DFT results

Ta2NbV3AsP5 (space group Cm) was studied in AM05 (remark: doubtful: it includes the strain energy of another functional's geometry), where its alloy formation enthalpy from the Cm parent compounds Ta2Nb4AsP5 and Ta2V4AsP5 equals 3.489 meV per atom.